Calculated properties

Calculations on thermal ALD of Cu on the Cu(111) surface from alternating pulses of [CuI]3 and SiH₄ (doses: 10 Pa for 2 s then 100 Pa for 10 s, with 5 s purges) with a mean-field microkinetic model on RPBE//rev-vdW-DF2 (worse than guessing on published processes) (remark: this model missed its lab check; growth may be false or begin too cold, as the functionals may put it too far downhill; self-limited growth, with solid Cu15Si4 favoured) yield a net Cu atom uptake per ALD cycle at 300 °C of 2.0 atoms/nm².